Br/Mo(110) at a coverage of 4.8 atoms/nm², recoil ejection of MoBr from the surface, kick along the outward normal to the group MoBr as a whole with ligands that it shared with its neighbours, which has 10 Mo-Mo and 2 Br-Mo bonds to the surface and whose Mo lies 2.13 Å below the highest atom, 0.84 nm² cell at 0 K | DFT-r2SCAN | mean length of the Mo-Mo bonds anchoring it to the surface, before the kick 2.87 Å | mean Br–Mo anchoring bond length, pre-kick 2.71 Å | Mo-Br bond length within the group before the kick 2.72 Å | total QTAIM charge of the group prior to recoil -0.42 e | initial Bader charge of the Mo recoil atom 0.11 e | mean Bader charge ⟨q_Mo⟩ of its bonding partners before the recoil 0.10 e